Computed values

According to G₀W₀@r²SCAN, before the exciton, GeNbCl6F2 (C2/m) has a computed QP gap E_g (G₀W₀, no e–h interaction) of 4.21 eV.

At the G₀W₀@r²SCAN, before the exciton level, LaAlN2 (P2_1/c, No. 14) shows a computed QP gap E_g (G₀W₀, no e–h interaction) of 4.00 eV.

At the G₀W₀@r²SCAN, before the exciton level, Ba2MgH2O2 (I4/mmm, No. 139) shows a computed QP gap E_g (G₀W₀, no e–h interaction) of 5.14 eV.

According to G₀W₀@r²SCAN, before the exciton, ZnAlAsTe (Pmn2_1, No. 31) has a computed QP gap E_g (G₀W₀, no e–h interaction) of 2.59 eV.

According to G₀W₀@r²SCAN, before the exciton, Be2C (Fm-3m) has a computed QP gap E_g (G₀W₀, no e–h interaction) of 2.22 eV.

According to G₀W₀@r²SCAN, before the exciton, wurtzite AlP (P6_3mc, No. 186) has a computed QP gap E_g (G₀W₀, no e–h interaction) of 3.04 eV.

According to G₀W₀@r²SCAN, before the exciton, Ruddlesden-Popper Ba2SnO4 (I4/mmm, No. 139) has a computed QP gap E_g (G₀W₀, no e–h interaction) of 4.89 eV.

At the G₀W₀@r²SCAN, before the exciton level, LiBiS2 (R-3m, No. 166) shows a computed QP gap E_g (G₀W₀, no e–h interaction) of 2.19 eV.

According to G₀W₀@r²SCAN, before the exciton, SrSeO3 (P2_1/m, No. 11) has a computed QP gap E_g (G₀W₀, no e–h interaction) of 6.37 eV.

At the G₀W₀@r²SCAN, before the exciton level, BaIn4Se7 (Pc, No. 7) shows a computed QP gap E_g (G₀W₀, no e–h interaction) of 2.62 eV.

According to G₀W₀@r²SCAN, before the exciton, (S4)(S6)(As4O6)2 (Cm, No. 8) has a computed QP gap E_g (G₀W₀, no e–h interaction) of 2.62 eV.

At the G₀W₀@r²SCAN, before the exciton level, C12H11BNF3 (P1) shows a computed QP gap E_g (G₀W₀, no e–h interaction) of 4.18 eV.